Formula; Case; Theory; Length of the new Si-O bond in the product [Å]
α-cristobalite SiO₂(101) surface with 4.9 single silanol groups/nm²; reaction OH* + phenol → OPh* + H2O (surface group's replacement), computational cell spanning 1.63 nm^2; r2SCAN+rVV10; 1.63